First-principles data

We ran SevenNet-l3i5 (machine-learned potential) on Sc3TiIn4 [I4/mmm] (on the lattice of LuSc3In4) and found that its lowest optical phonon at the zone centre (negative if imaginary) is 34.62 cm⁻¹.
We ran PBEsol on MgAu2Al [#225] and found that its elastic constant C44 is 52.08 GPa, its Poisson's ratio (Hill average) is 0.383, its longitudinal speed of sound in a polycrystal is 3.728 km/s, its transverse speed of sound in a polycrystal is 1.623 km/s and its elastic Debye temperature is 214.6 K.
When K4CdAsP [#160] is calculated with PBEsol, the electron effective mass is 0.24 m_e.
When W2N [P63/mmc] (+4.5% biaxial strain in the (10-10) plane) is calculated with PBEsol (remark: without LO-TO splitting), the highest zone-center phonon is 496 cm-1.
When ZnAl4Sb4S [#160] is calculated with WC, the calculated band gap is 0.4 eV.
When LaCu4Ag2 [#139] is calculated with r2SCAN, the density of states within about 0.2 eV of the Fermi level is 0.604 states/eV per atom.
We ran optB88-vdW on ScZrAu6 [P4/mmm] (on the lattice of ScZrRh6) and found that its density of states within about 0.2 eV of the Fermi level is 0.868 states/eV per atom.
When RuPtNi2Ge2 [P4mm] is calculated with HSE06, the calculated band gap is 0.0 eV.